r²SCAN predicts that the Eu2HfN3(10-12) surface [P-3m1] (remark: on (10−12), N next to Hf, H to Eu, Hf and N, at a higher saddle than the lowest, with the bond at 1.25 Å) has a transition-state energy for splitting NH3 in r2SCAN of -0.29 eV.